Calculated properties

a Ge dangling bond (backed by three Ge) near the interface of Al2O3 on Ge(001), 0.7 Å into the Ge from interface 1, the upper (001) face of Ge against Al2O3, total charge 0, reaction: among the atoms of Ge• + HF, a step that breaks Ge-Ge and O-H and forms Ge-H and Ge-O
functional: HISS
remark: one path at one site in one model; a more direct path may be much lower; not checked against measurements
activation barrier in the forward direction: 1.91 eV
barrier height for the reverse reaction: 0.08 eV

4H-SiC (P63mc), interstitial C next to interstitial H, 4H polytype, charge 0, spin 1/2, about Cs symmetry, nucleus: C with 1 H at 1.09 Å, 1 C at 1.40 Å and 2 Si at 1.81 Å, part of the defect, 1.4 Å from the atom with the most spin
functional: DD-PBE0 on HSE06 geometries
carbon-13 contact hyperfine coupling: -9.83 MHz
axial component b of the carbon-13 hyperfine tensor (A∥ = a + 2b): 8.77 MHz
∫(ρ↑ − ρ↓) dV over the atom's Voronoi cell: 0.065 electrons

Y-doped tetragonal (P42/nmc) ZrO₂ with Y on 12.5% of cation sites and compensating vacancies on 3.12% of O sites, Zr₂₈Y₄O₆₂ SQS supercell, one configuration, matched to the polar phase's (111) plane at -2% biaxial strain, own lowest-energy orientation
functional: DFT (PBEsol)
remark: the same calculation in r2SCAN+rVV10 missed its lab check; the tetragonal cell is distorted, and is tetragonal only on average
direction-averaged clamped-strain static permittivity: 38.6
static permittivity normal to the film at fixed strain, with its fourfold axis at about 55° to the film's normal: 42.8
minimum principal value of the static relative permittivity tensor at fixed strain: 28.8
intermediate principal component of the static permittivity tensor (clamped): 39.2
largest principal static dielectric constant at fixed strain: 47.9

bare RuAl (110) substrate, surface Ru atom (bonded to 6 Al and 4 Ru, and to Cl of the adsorbate; 0.1 Å above the adsorbate-free surface's top heavy atom; one of 2 alike) beside reacted AlMe2Cl (split into C2H6Al (on Ru) and Cl (on Al and Ru)), adsorbed at a surface density of 1.00 × 10¹⁴ per cm²
functional: PBEsol ΔSCF on r2SCAN+rVV10 geometries
remark: its lab check passed, but had no case like this; its calibration, in a metal, may not carry over; other products may be lower
ruthenium 3d5/2 electron binding energy below the Fermi level after calibration against a single experimental peak: 278.65 eV

amorphous InGaZnO₄ cooled from the melt at 3 K/ps, Ga atom (bonded to 4 O; 3.53 Å from the defect) at interstitial H (charge -1; as H on metal; nearest metals Zn at 1.6 Å, Zn at 1.9 Å, In at 2.5 Å, Zn at 2.7 Å and In at 2.8 Å)
functional: HSE06 on r2SCAN geometries
remark: such values missed their lab check; a learned potential made the glass; usually not the lowest form at this charge; includes a lasting rearrangement of the glass
⁷¹Ga quadrupole coupling C_Q (eQV_zz/h): 14.2 MHz

a free-standing (011) film of 16 cation layers cut from polar orthorhombic (Pca21) ZrO2, polar axis c, bare, faces named by its polarization as cut
functional: r2SCAN+rVV10
remark: not checked against measurements; the film left that phase as it relaxed, and what it became depends on the search
mean bond length in cation plane 1 from the P+ surface: 2.118 Å
mean bond length in cation plane 2 from the P+ surface: 2.145 Å
mean bond length in cation plane 3 from the P+ surface: 2.123 Å
mean bond length in cation plane 4 from the P+ surface: 2.135 Å
mean bond length in cation plane 5 from the P+ surface: 2.127 Å
mean bond length in cation plane 6 from the P+ surface: 2.133 Å

the reaction SiH2OH* → SiH2* + OH* on Mo(321)
functional: RPBE//rev-vdW-DF2
remark: not checked against measurements
reaction energy for separately adsorbed reactants and products: -0.62 eV

P63mc 4H-SiC with 2.08% As occupancy of the Si sublattice (1.0×10²¹ cm⁻³), neutral dopant in a periodic supercell, quasi-cubic site with 4 C neighbors, undoped r2SCAN lattice parameters, 3m site symmetry, without SOC
functional: LAK on r2SCAN geometries
remark: not checked against measurements; another form is close in energy, and other methods may prefer it
no. of mobile electrons per dopant atom: 1